| Crystal | System | Method | Remark | Result |
|---|---|---|---|---|
| individual W atom on a free-standing 1H-TaS2 monolayer in which O occupies one S site of the upper S plane | adsorbed from above | rev-vdW-DF2 | - | Hirshfeld-partitioned spin magnetization on W 0.00 μ_B; total spin magnetic moment 0 μ_B; distance of closest approach between W and Ta atoms 2.48 Å |
| one W atom on free-standing graphene with a six-atom hole (one ring) whose 6 rim atoms are replaced by O | at the transition state for passing through | r²SCAN+rVV10 | the spin state depends on the k-mesh | Hirshfeld-partitioned spin magnetization on W 5.00 μ_B; total spin magnetic moment 5.22 μ_B |